First-principles data

[r²SCAN, quasi-harmonic to first order] MgNi3P2 (magnesium nickel phosphide) (space group C2/m, no. 12): mean linear thermal expansion at 300 K by r2SCAN = 12.8 10⁻⁶/K, mean linear thermal expansion from 300 to 1000 K by r2SCAN = 13.9 10⁻⁶/K, mean Grüneisen parameter at 300 K by r2SCAN = 1.98, thermal pressure coefficient at 300 K by r2SCAN = 5.89 MPa/K
[r²SCAN+U] CuCo2O4 (space group I41/amd): calculated least direct gap = 0.33 eV [measured: CuCo2O4 (spinel, Fd-3m): optical gap 1.38 eV (powder, direct transition, 32 nm crystallites, diffuse reflectance)]